Computed values

Compound; System; Method; Remark; Activation barrier relative to the adsorbed state [eV]; Transition-state energy relative to the separated reactants [eV]; Reverse activation energy [eV]; ΔE‡_overall, largest rise from any state to a subsequent one [eV]
hydroxylated (101) surface of α-cristobalite SiO2, 4.9 OH nm⁻², all single silanols; "reaction O-GeMe3* + O3 → O-GeMe2(OOOMe)* (oxidant's insertion; following O-H* + GeMe4 → O-GeMe3* + CH4; the grafted Ge is bonded to one O of the surface), 1.63 nm² cell"; r²SCAN+rVV10; "not checked against measurements; one determinant describes ozone poorly"; 0.85; 0.57; 3.10; 0.85